Within DFT-PBEsol, Cs2NiH4 in I4/mmm is found to have a volume of 22.0 Å³ per atom.
triclinic Ba<sub>8</sub>Cu<sub>3</sub>Ag<sub>3</sub>Zn<sub>2</sub> in P1 was studied in SevenNet-l3i5 (machine-learned potential), where its volume equals 35.2 Å³ per atom.
monoclinic NiGeF<sub>4</sub> in C2/c (external pressure of 3 GPa) was studied in DFT-HSE06, where its volume equals 12.4 Å³ per atom.
Within rVV10, orthorhombic C<sub>4</sub>H<sub>6</sub>N<sub>2</sub>Te<sub>2</sub>Ge in Pmmn (remark: doubtful: it relaxed to a cell whose proportions differ from the given one's by over 8%) is found to have a volume of 16.0 Å³ per atom.
tetragonal SrFeAlSe<sub>4</sub> in P4/nbm was studied in WC, where its volume equals 25.6 Å³ per atom.
Within MACE-MPA-0 (machine-learned potential), RuCo4Al5 in Cmmm (-1.6% biaxial strain in the (001) plane) is found to have a volume of 11.8 Å³ per atom.
Within DFT-PBEsol, rhombohedral Mg<sub>2</sub>HfGeO<sub>6</sub> in R3 (+3.6% axial strain in the [0001] direction) is found to have a volume of 10.8 Å³ per atom.
tetragonal AsSeO in I4/mmm was studied in mBEEF, where its volume equals 16.5 Å³ per atom.